DFT results

PBEsol run on Co16WNb7 in P-43m finished: density of states within about 0.4 eV of the Fermi level = 1.531 states/eV per atom, highest zone-centre vibration of the computed cell = 374.2 cm⁻¹